isolated Cu adatom on Cu(111) with 0.25 ML of Pd substituted into the surface layer / r2SCAN+rVV10 (remark: the added element's arrangement is assumed) / distance to the nearest Cu atom (at its lowest site): 2.35 Å / height above the clean surface's outermost atom (at its lowest site): 1.71 Å / Bader charge (at its lowest site): 0.09 e / magnitude of its Hirshfeld spin moment (at its lowest site): 0.00 μB